Simulation summary

SiGeC2 (#115) by LDA => Debye temperature derived from elastic moduli 892.2 K
HfZrN2S (Cm) by MACE-MPA-0+D3(BJ) (machine-learned potential) => Debye temperature derived from elastic moduli 381.8 K
In3GaAlP5 (#44) by SevenNet-0 (machine-learned potential) => Debye temperature derived from elastic moduli 304.7 K
In2Ga4P3As3 (#1) by r²SCAN => Debye temperature derived from elastic moduli 345.7 K
In3GaP4 (#6) by r²SCAN => Debye temperature derived from elastic moduli 328.6 K
HfSnS4 (#74) by GGA-PBEsol => Debye temperature derived from elastic moduli 264.9 K
AlInN2 (#115) by PET-OMat-S (machine-learned potential) => Debye temperature derived from elastic moduli 544.0 K
NaLiTaNbO6 (#146) by MACE-MPA-0 (machine-learned potential) => Debye temperature derived from elastic moduli 373.4 K
CuAu-type InGaP2 by PET-MAD-S 1.6+D3(BJ) (machine-learned potential) => Debye temperature derived from elastic moduli 345.8 K
Zr2HO3 (Pn-3m) by MACE-MPA-0 (machine-learned potential) => Debye temperature derived from elastic moduli 530.2 K
Bi7As (#160) by PET-MAD-S 1.6 (machine-learned potential) => Debye temperature derived from elastic moduli 123.3 K
Sr3Zr2SnO9 (#65) by rigid-ion Morse (force field) => Debye temperature derived from elastic moduli 573.2 K
Zr2NbMn8Al (P3m1) by SevenNet-0 (machine-learned potential) => Debye temperature derived from elastic moduli 277.6 K
Pb2Sb3AsO12 (#149) by SevenNet-l3i5 (machine-learned potential) => Debye temperature derived from elastic moduli 346.2 K
Ba4Hf2Zr2S11O (I4/mmm) by SevenNet-0 (machine-learned potential) => Debye temperature derived from elastic moduli 290.0 K
Zr3TaC4 (#221) by r2SCAN+D3(BJ)-ATM => Debye temperature derived from elastic moduli 686.7 K